Computed values

| Crystal | Space group | Case | Theory | Remark | Anisotropic ¹⁸³W hyperfine coupling constant b (A∥ = a + 2b) [MHz] |
|---|---|---|---|---|---|
| HZO | Pc, #7 | tungsten at the hafnium position paired with aluminum at the zirconium position, polar orthorhombic phase, Hf and Zr in alternate (001) planes, charge -2, spin 3/2, about C1 symmetry, nucleus: W with 6 O at 2.08 to 2.24 Å, part of the defect and with the most spin | hybrid DFT (HSE06) | transition-metal guests' couplings missed their lab check; the orbital term is left out, and may be large; the isotropic part lacks core polarization; in a test radical the isotropic part was over 25% off the all-electron value | -2.45 |
| monoclinic hafnium oxide | - | tungsten at the hafnium position paired with strontium at the hafnium position, charge +1, spin 1/2, about C1 symmetry, nucleus: W with 7 O at 1.80 to 2.24 Å, part of the defect, 3.87 Å from the atom with the most spin | PBEsol on HSE06 geometries | transition-metal guests' couplings missed their lab check; this charge is never the stable one; the isotropic part lacks core polarization | 0.04 |